DFT results

At the LAK on r2SCAN geometries level, an O atom (bonded to 1 In, 1 Ga and 1 Zn; 2.78 Å from the defect) at an O vacancy (charge +2; the missing O was bonded to 2 In, 1 Ga and 1 Zn; nearest metals Zn at 2.0 Å, In at 2.4 Å, Ga at 2.6 Å, In at 2.8 Å and Zn at 3.2 Å) in amorphous InGaZnO4 (cooled at 3 K/ps) (remark: such values missed their lab check; a learned potential made the glass) shows a ¹⁷O quadrupolar coupling constant C_Q of 3.78 MHz.